Computed values

Zn$_{3}$Sc$_{4}$Ge (R$\bar{3}$m)
functional: r2SCAN meta-GGA
R(450 nm): 48 %
R(550 nm): 50 %
R(633 nm): 53 %
R(650 nm): 54 %